Computed values

## β-Ga2O3/β-Al0.75Ga1.25O3 on β-Al0.75Ga1.25O3(010)
a dielectric-dependent hybrid + spin-orbit coupling results
conduction band offset ΔE_c (positive if lower in β-Ga2O3): 0.800 eV
calculated band gap of β-Ga2O3: 5.204 eV
calculated band gap of β-Al0.75Ga1.25O3: 5.973 eV

## ErSi on Ga2AsSb(110)
r2SCAN with HSE06 band edges results
remark: this method failed a lab check: a barrier's change between two contacts on one III–V crystal; this method failed a lab check: a barrier's change between two nitrides or other such compounds on Si or Ge; 4f levels left out
n-type Schottky barrier: -0.04 eV
p-type Schottky barrier: 0.45 eV

## C2/c Nb2O5(100) on Pmc21 AlInN2(010) [wurtzite (10-10)]
r2SCAN+rVV10 with HSE06 band edges results
valence band offset ΔE_v (positive if lower in AlInN2): -1.40 eV
conduction band offset ΔE_c (positive if lower in AlInN2): 0.19 eV

## F-43m GaSb(100) on P-4m2 AlInAs2(001) [zincblende (100)], fit 4
r2SCAN+rVV10 with dielectric-dependent hybrid r2SCAN band edges results
remark: not checked against measurements
valence band offset ΔE_v (positive if lower in AlInAs2): 0.91 eV
conduction band offset ΔE_c (positive if lower in AlInAs2): -0.11 eV

## Cmcm ZrSi2(021) on Fd-3m MgAl2O4(110)
r2SCAN+rVV10 with HSE06 band edges results
remark: this method failed a lab check: a barrier's change between two metals on one substrate
n-type Schottky barrier: 3.25 eV
p-type Schottky barrier: 4.02 eV

## crystalline Nb3AlN4 gate electrode on HfO2, interfacial oxygen 7 nm⁻²
r2SCAN meta-GGA results
remark: a learned potential made the glass
Φ_m of the separated electrode: 5.969 eV

## crystalline TiZrC2 gate electrode on HfSiO4, interfacial oxygen 4.5 nm⁻²
r2SCAN meta-GGA results
remark: a learned potential made the glass
Φ_m of the separated electrode: 4.560 eV

## In2AsP (001) contacted by Au3Cu
r2SCAN meta-GGA results
specific interfacial energy: 0.51 J m-2

## TaO2 (100) [P42/mnm] grown on ThOTe (001) [P4/nmm]
r2SCAN+rVV10 results
closest atomic contact across the interface: 3.20 Å
potential step due to the interface dipole: -0.14 eV

## GaAs (110) [F-43m] grown on CaF2 (110) [Fm-3m]
r2SCAN+rVV10 results
work of separation W_sep: 0.63 J m-2
closest atomic contact across the interface: 2.05 Å
potential step due to the interface dipole: 2.66 eV

## Ba on GaP(110)
r2SCAN with HSE06 band edges results
remark: this method failed a lab check: a barrier's change between two contacts on one III–V crystal; this method failed a lab check: a barrier's change between two nitrides or other such compounds on Si or Ge
n-type Schottky barrier: 1.06 eV
p-type Schottky barrier: 1.17 eV

## diamond (110) contacted by Y2In
r2SCAN meta-GGA results
specific interfacial energy: 3.41 J m-2